First-principles data

Calculations on C20H14N4O4 (P-1, #2) with r2SCAN+rVV10 shifted to the HSE06 gap yield a calculated absorption edge offset above E_g of 0.18 eV, a lowest photon energy with direct absorption coefficient α_dir ≥ 10 μm⁻¹ of 2.42 eV, a direct optical absorption coefficient α at λ = 589 nm of 0.00 per μm and an ideal solar cell efficiency for a 0.5 μm thick absorber with direct absorption only of 10.3 %.
Calculations on SrMg2IrGa (P4/mmm) with DFT (r2SCAN) yield an electric field gradient V_zz at Sr of -1.25 ×10²¹ V/m², an EFG asymmetry parameter η at the Sr site of 0.00, a magnitude of the Sr quadrupole coupling constant of 9.19 MHz, a highest NQR transition frequency for Sr of 1.53 MHz, an electric field gradient V_zz at Mg of -4.82 ×10²¹ V/m² and an EFG asymmetry parameter η at the Mg site of 0.29.
Calculations on ZnRu5Si4 (P4/mmm, #123) with DFT (r2SCAN) (remark: metallic, and in good metals electrons carry most of the heat) yield a B/G ratio of 2.62, a v_l of 6.40 km/s, a transverse sound velocity of 3.22 km/s, an average acoustic velocity of 3.61 km/s, a Debye temperature θ_D of 463 K and a minimum phonon thermal conductivity of 1.3 W m⁻¹ K⁻¹.
Calculations on CuAgSn (F-43m) with DFT (r2SCAN) yield a K_0 of 88 GPa.
With DFT (r2SCAN), we obtain for Ba2Mn2As2O (C2/m) an electron effective mass along b of 0.54 mₑ, an electron effective mass in a direction tilted 10 degrees from the c axis of 0.72 mₑ and an effective mass of conduction electrons along a direction inclined 10° to the reciprocal lattice vector a* of 1.5 mₑ.
With DFT (r2SCAN), we obtain for ordered ScMg1.5Zn0.5Au (P-4m2, #115) an absorptive part of the interband relative permittivity at 0.5 eV of 36, an absorptive part of the interband relative permittivity at 0.75 eV of 62, an absorptive part of the interband relative permittivity at 1 eV of 45, an absorptive part of the interband relative permittivity at 1.25 eV of 29, an absorptive part of the interband relative permittivity at 1.5 eV of 18 and an absorptive part of the interband relative permittivity at 2 eV of 11.
With DFT (r2SCAN), we obtain for In3MgBa2Ge4 (P-4m2, #115) an ε_1 at 633 nm of 8.0 and an ε″(633 nm) of 20.
Calculations on U3PaRb2O12 (R-3m, #166) with DFT (r2SCAN) yield an electric field gradient V_zz at Rb of -0.24 ×10²¹ V/m², an EFG asymmetry parameter η at the Rb site of 0.00, a magnitude of the Rb quadrupole coupling constant of 0.788 MHz and a highest NQR transition frequency for Rb of 0.394 MHz.